At the r2SCAN level, YMgAuO₃ in #166 shows a volume of 14.8 Å³ per atom.
At the r2SCAN level, WTe in #176 shows a volume of 29.0 Å³ per atom.